crystal, space group, theory, result
half-Heusler ZrCoSb, -, r2SCAN, static dielectric constant ε_0 26.3
BaAuSF, Cmme, r2SCAN, "ω_LO,max 331 1/cm"